DFT results

r2SCAN+D3(BJ) predicts that the (11-20) face of GaRbPH (P3m1) (7.9 Å film) has an IP of 3.84 eV.
optB86b-vdW predicts that TlRbI2 (R-3m) has a theoretical Eg^dir of 3.020 eV.